wurtzite SiC, starting from the wurtzite structure | PBEsol | energy relative to the R3m structure: 2.84 meV/atom